Calculated properties

According to r2SCAN+rVV10 with HSE06 band edges, SrAg5(10-10) [P6/mmm]/TiO2(101) [I41/amd] (remark: this method failed a lab check: a barrier's change between two metals on one substrate) has an electron barrier height of 0.03 eV and a hole barrier height of 3.57 eV.